Zn-In-Al compound Zn$_{2}$InAl (R-3m) | r2SCAN | spectral extent of optical hyperbolicity 0.00 eV | ⟨ε$_{2}$^inter⟩ (800–2500 nm) 53
Cu$_{3}$ZnSi (copper zinc silicide) (R-3m) | r2SCAN | spectral extent of optical hyperbolicity 0.00 eV | ⟨ε$_{2}$^inter⟩ (800–2500 nm) 56